{"compound": "4H-SiC", "space_group": "P63mc", "system": "O on C's site next to a vacancy of C, on the hexagonal site of C and the quasi-cubic site of C, net spin 1 μB at charge +1 and 0 μB at charge 0", "method": "DD-r2SCAN", "remark": "such values missed their lab check", "PL band width W(0 K) for electron capture by the +1 state [eV]": 0.42, "FWHM at 0 K of the luminescence from hole capture by a centre of charge 0 [eV]": 0.39}